DFT results

HgAsAlSeTe3 [P1] by HSEsol → theoretical direct gap Eg,dir 1.385 eV, Voigt–Reuss–Hill shear modulus 10.61 GPa, E_Hill 27.75 GPa, Poisson's ratio (Voigt–Reuss–Hill average) 0.307, longitudinal wave velocity of the polycrystalline aggregate 2.539 km/s, vt (polycrystal) 1.339 km/s
Cs4Au2SbAs [No. 38] by PET-OMat-S (machine-learned potential) → Voigt–Reuss–Hill shear modulus 4.00 GPa, E_Hill 10.91 GPa, Poisson's ratio (Voigt–Reuss–Hill average) 0.365, longitudinal wave velocity of the polycrystalline aggregate 1.829 km/s, vt (polycrystal) 0.843 km/s, elastic-constant Debye temperature TD 81.72 K
AgZnPO4 [No. 82], biaxially strained by -0.8% in the (001) plane by PBEsol+U → E(ε) − E(0) 0.292 meV/atom, average in-plane stress (σxx + σyy)/2 (tensile > 0) -0.413 GPa
TiRu5 [Amm2] by HSE12s → average volume per atom 13.5 Å3/atom
A7 Sb, biaxially strained by +0.5% in the (11-20) plane by r2SCAN+D3(BJ)-ATM → E(ε) − E(0) 0.346 meV/atom, average in-plane stress (σxx + σyy)/2 (tensile > 0) 0.359 GPa
Na2CuAg3Cl6 [No. 5], under biaxial strain of -3.6% in the (100) plane, other dimensions fixed by GGA-PBEsol (remark: doubtful) → minimum first-shell coordination distance d_min of Na 2.655 Å
MgHf3O4 [No. 221], using the MgHf3N4 cell parameters by r²SCAN → average nearest-neighbor distance 2.243 Å, mean bond length between the O site and its 6 nearest neighbours 2.243 Å
BaSrPd2Ga2 [No. 164] by HSE → density of states within about 0.2 eV of the Fermi energy 0.607 states/eV per atom
Y2NbVO8 [No. 82] by PET-OMat-S (machine-learned potential) → elastic-constant Debye temperature TD 390.9 K
Mg2ScAu [No. 99] by HSE → density of states within about 0.2 eV of the Fermi energy 0.347 states/eV per atom
IrB [No. 63] by r²SCAN → density of states within about 0.2 eV of the Fermi energy 0.180 states/eV per atom, average electron speed at the Fermi level 6.202 10⁵ m/s
MgZnSSe [No. 160], 1 GPa by HSE → theoretical energy band gap 2.80 eV
SnZn4Se4Te [No. 160] by r2SCAN+rVV10 → density ρ 5.216 g/cm^3, average nearest-neighbor distance 2.477 Å, unit-cell parameter a 4.033 Å, c 55.86 Å, mean bond length between the Zn site and its 6 nearest neighbours 3.084 Å
ZrTiPt2Si2 [No. 115], biaxially strained by -1.6% in the (100) plane by r2SCAN+D3(BJ) → total (electronic + ionic) dielectric constant 20.0
CsK4CuO2Se [No. 123], +0.75% uniaxial strain parallel to [001] by r²SCAN → theoretical energy band gap 1.43 eV
ScCuO2 [No. 12] by HSE → strong-absorption edge at α = 10 × 10⁴ cm⁻¹ 3.824 eV, reflectance (589 nm) 12.96 %, refractive index at 589 nm 2.125, optical extinction coefficient at a wavelength of 589 nm 0.000, refractive index at 193 nm 1.843, optical extinction coefficient at a wavelength of 193 nm 0.822
NbMoS3Se [No. 156], +0.75% uniaxial strain parallel to [11-20] by r2SCAN+D3(BJ) → lowest ω_opt(Γ) (< 0 if imaginary) 26.02 1/cm
Hf2V3Co [No. 166], -1% uniaxial strain parallel to [11-20] by HSEsol → average volume per atom 14.9 Å3/atom
WGaAl2 [No. 139] by HSE → average volume per atom 14.9 Å3/atom
Pb4Se2STe [Cmmm] by optB88-vdW (remark: doubtful: it includes the strain energy of another functional's geometry) → E_f -0.57 eV/atom
Sc3VRu4 [No. 123] by r²SCAN → density of states within about 0.2 eV of the Fermi energy 0.424 states/eV per atom
zinc-blende GaSb [No. 216], biaxially strained by -3% in the (110) plane by LDA → average volume per atom 26.7 Å3/atom
TiTa2NbC4 [No. 123] by mBEEF → E_f -0.70 eV/atom
AuIrS2 [No. 166], -1% uniaxial strain parallel to [0001] by r²SCAN → theoretical energy band gap 1.29 eV